First-principles data

r²SCAN+rVV10 predicts that the band of the bend of OH bonded to Al and Si (one mode per cell) at the reacting site after the step O-SiMe3* + Al2Me6 → O-Al2Me5* + SiMe4 (earlier: SiMe3(NMe2) binds at O-H and loses NMe2 as HNMe2) on Q³ α-cristobalite SiO2(101) surface (4.9 SiOH nm⁻²) (1.6 nm² supercell) (remark: not checked against measurements; the product may have lower forms) has an integrated IR absorption intensity per cell, polarised along the surface normal of 98 km/mol. rev-vdW-DF2 gives the band of the bend of CH bonded to two C and Ru (mixed with the C-C stretch of CH bonded to two C and Ru; the highest in wavenumber of 6 such; 2 modes per cell) at the reacting site after the step Si-H* + RuCp2 → Si-Ru(C5H5)* + CpH on H–Si(100)(2×1) with one Si–H bond per dimer atom (1.2 nm² supercell) (remark: not checked against measurements; the product may have lower forms) an integrated IR absorption intensity per cell, polarised along the surface normal of 0.1 km/mol. DFT-PBEsol predicts that the band of the twist of CH2 bonded to C and three Mo (mixed with the rock of CH3 bonded to C; antisymmetric deformation of CH3 bonded to C; one mode per cell) at the reacting site before the step Et* + H* → C2H6 (earlier: C2H6 dissociates at a bond to H) on clean Mo(110) (1.1 nm² supercell) (remark: not checked against measurements) has an integrated IR absorption intensity per cell, polarised along the surface normal of 0.2 km/mol. rev-vdW-DF2 predicts that the band of the O-H stretch of hydrogen-bonded OH bonded to two Hf (2 modes per cell) at the reacting site before the step O-H* + ZrCl4 → O-ZrCl3* + HCl on HfO2(-111) (monoclinic, hydroxylated, terminal OH 2.3/nm², bridging OH 2.3/nm²) (1.3 nm² supercell) (remark: not checked against measurements) has an integrated IR absorption intensity per cell, polarised along the surface normal of 73 km/mol. rev-vdW-DF2 gives the band of the skeletal bend at C bonded to O, two Ru and W (mixed with the Ru-O stretch of O bonded to C and Ru; one mode per cell) at the reacting site after the step W(CO)5* → W(CO)4* + CO* (earlier: W(CO)6 dissociates at its bond to CO) on clean Ru(0001) (1.0 nm² supercell) (remark: not checked against measurements; the product may have lower forms) an integrated IR absorption intensity per cell, polarised along the surface normal of 0.2 km/mol. rev-vdW-DF2 gives the band of the umbrella of CH3 bonded to C (3 modes per cell) at the reacting site before the step O-SiH2(NHtBu)* + H2O → O-SiH2(OH)* + tBuNH2 (earlier: SiH2(NHtBu)2 binds at O-H and loses NHtBu as tBuNH2) on InGaZnO4 (amorphous, surface OH: 6.9 nm⁻²) (1.2 nm² supercell) (remark: not checked against measurements; one small patch, and a learned potential made the glass) an integrated IR absorption intensity per cell, polarised along the surface normal of 11 km/mol. DFT-PBEsol gives the band of the skeletal bend at CH bonded to two C (mixed with the C-C stretch of CH bonded to two C; bend of CH bonded to two C; the highest in wavenumber of 4 such; one mode per cell) at the reacting site after the step O-H* + SiPh(OMe)3 → O-SiPh(OMe)2* + MeOH on OH-terminated α-Al2O3(0001) with 15.3 bridging OH nm⁻² (1.4 nm² supercell) (remark: not checked against measurements; the product may have lower forms; rough, from few k-points) an IIR per cell (in-plane, x + y) of 1.0 km/mol.